Calculated properties

| crystal | space group | system | theory | remark | result |
|---|---|---|---|---|---|
| wadsleyite (magnesium orthosilicate) | - | point defect Cr(Si), on 1 of 4 sublattice sites | DFT-PBEsol | - | net magnetic moment of the simulation cell (spin only) 1.999 μ_B |
| Tl5F3Br2 | C2/m, No. 12 | point defect S(Br), with 25% sulfur | DFT (LDA) | doubtful | net magnetic moment of the simulation cell (spin only) 0.356 μ_B; largest single-site spin moment (m_max) 0.071 μ_B |
| berndtite (tin disulfide) | P-3m1, No. 164 | point defect N(S), on 1 of 18 sublattice sites | rev-vdW-DF2 | - | net magnetic moment of the simulation cell (spin only) 0.999 μ_B; largest single-site spin moment (m_max) 0.505 μ_B |
| RbHg2InTe4 | I222, No. 23 | point defect V(Rb)^0, 32-atom simulation cell | DD-RSH-CAM | doubtful | net magnetic moment of the simulation cell (spin only) 1 μ_B |
| Mg2CdZnTe4 | I-42m, No. 121 | point defect Sb(Cd), on 1 of 4 sublattice sites | PBEsol+D3(BJ) | doubtful | net magnetic moment of the simulation cell (spin only) 0.234 μ_B; largest single-site spin moment (m_max) 0.059 μ_B |
| OsClBr3 | Cc, No. 9 | point defect V(Os)^0, 30-atom simulation cell | mBEEF | - | net magnetic moment of the simulation cell (spin only) 12 μ_B; largest single-site spin moment (m_max) 1.814 μ_B |
| cubic NaO3Cl | - | point defect Sr(Na), on 1 of 8 sublattice sites | TASK | - | net magnetic moment of the simulation cell (spin only) 0.986 μ_B; largest single-site spin moment (m_max) 0.104 μ_B |
| double perovskite MgLa2GeO6 | - | point defect K(La), on 1 of 6 sublattice sites | DFT-PBEsol | - | net magnetic moment of the simulation cell (spin only) 1.996 μ_B; largest single-site spin moment (m_max) 0.273 μ_B |
| CsH2N | P1, No. 1 | point defect C(N), on 1 of 8 sublattice sites | DFT-r2SCAN | - | net magnetic moment of the simulation cell (spin only) 1 μ_B; largest single-site spin moment (m_max) 0.267 μ_B |
| Ba2MnO3 | C2/c, No. 15 | point defect F(O) (site 2 of 4), on 1 of 12 sublattice sites | r2SCAN+rVV10 | not the ground state | net magnetic moment of the simulation cell (spin only) 19 μ_B; largest single-site spin moment (m_max) 3.979 μ_B |
| CaMgS2O8 | P-3m1 | Cu substituting for Mg, 1 in 6 | DFT-r2SCAN | - | net magnetic moment of the simulation cell (spin only) 1 μ_B; largest single-site spin moment (m_max) 0.742 μ_B |
| La2Zr2O7 | Fd-3m | Ti substituting for La, 1 in 8 | mBEEF | - | net magnetic moment of the simulation cell (spin only) 1.001 μ_B; largest single-site spin moment (m_max) 0.871 μ_B |
| Cu2MnSiSe4 | I-42m | neutral Li interstitial, 32-atom cell | DFT-r2SCAN | - | net magnetic moment of the simulation cell (spin only) 19.07 μ_B; largest single-site spin moment (m_max) 4.340 μ_B |
| Mg2NiO4 | Imma | Au substituting for Ni, 1 in 8 | RS-DDH | - | net magnetic moment of the simulation cell (spin only) 1 μ_B; largest single-site spin moment (m_max) 0.656 μ_B |
| NaNiAsO4 | R-3, No. 148 | point defect Sn(As), on 1 of 6 sublattice sites | DFT-r2SCAN | - | net magnetic moment of the simulation cell (spin only) 11 μ_B; largest single-site spin moment (m_max) 1.671 μ_B |
| Sr2CaO3 | P-3m1 | Rb substituting for Sr, 1 in 8 | DFT-r2SCAN | - | net magnetic moment of the simulation cell (spin only) 1 μ_B; largest single-site spin moment (m_max) 0.141 μ_B |
| Ca3RuO6 | R-3 | neutral Cu interstitial, 40-atom cell | DFT-PBEsol | - | net magnetic moment of the simulation cell (spin only) 9 μ_B; largest single-site spin moment (m_max) 1.346 μ_B |
| CuBC4N4 (copper(I) tetracyanoborate) | P-43m, No. 215 | point defect Al(Cu), on 1 of 4 sublattice sites | HSEsol | - | net magnetic moment of the simulation cell (spin only) 2 μ_B; largest single-site spin moment (m_max) 0.083 μ_B |
| RhFeNi2O6 | R3, No. 146 | point defect Pb(Rh), on 1 of 4 sublattice sites | DFT-PBEsol | doubtful: the cell isn't fully relaxed | net magnetic moment of the simulation cell (spin only) 11 μ_B; largest single-site spin moment (m_max) 1.295 μ_B |
| MgZnO2 | Cmmm | N substituting for O (site 3 of 4), 1 in 12 | AM05 | doubtful: the moment doesn't fit the electron count, so bands are partly filled on this k-mesh | net magnetic moment of the simulation cell (spin only) 0.786 μ_B; largest single-site spin moment (m_max) 0.317 μ_B |
| U2Ir2Sn | P4/mbm, No. 127 | point defect In(Sn), with 25% indium | DFT-PBEsol | doubtful | net magnetic moment of the simulation cell (spin only) 6.937 μ_B |
| Mg2CdZnO4 | P4/mmm, No. 123 | point defect V(Cd)^0, 32-atom simulation cell | DFT-r2SCAN | doubtful: the moment doesn't fit the electron count, so bands are partly filled on this k-mesh | net magnetic moment of the simulation cell (spin only) 1.532 μ_B; largest single-site spin moment (m_max) 0.298 μ_B |
| Ba2NH (barium nitride hydride) | P-3m1, No. 164 | point defect S(N), on 1 of 9 sublattice sites | DFT-PBEsol | doubtful | net magnetic moment of the simulation cell (spin only) 0.331 μ_B; largest single-site spin moment (m_max) 0.006 μ_B |
| UV2O6 | P-31m | Nb substituting for V, 16.7% Nb | DFT-HSE06 | - | net magnetic moment of the simulation cell (spin only) 12 μ_B; largest single-site spin moment (m_max) 1.418 μ_B |